At the PBEsol on r2SCAN geometries level, one impact of a neutral 25 eV Ar atom on Cl-terminated Si(100)-(2×1) with 3.4 Cl per nm² replaced by F (vertical incidence, aimed 0.1 Å from the highest Si, line passing 0.58 Å from an F at z = +1.5 Å and 0.10 Å from an Si at z = 0 (z up from the top), slab 0 K, at the projectile's peak force) (remark: not checked against measurements; one trajectory, not a mean) shows a potential energy (relative to the slab at rest and the projectile far away) of 8.30 eV.

At the r2SCAN meta-GGA level, one impact of a neutral 50 eV Ar atom on fluorinated monoclinic HfO2 (-111) with 18.3 fluorine atoms per square nanometre, after 4.6 replacements per square nanometre of an O atom by 2 fluorine atoms (normal incidence, aimed 0.1 Å from the highest Hf atom, on a line passing 1.35 Å from F 1.2 Å above the top and 1.67 Å from F 1.0 Å above the top, slab at 0 K, at the moment of greatest force on the projectile) (remark: not checked against measurements; one trajectory, not a mean) shows a potential energy (relative to the slab at rest and the projectile far away) of 34.00 eV.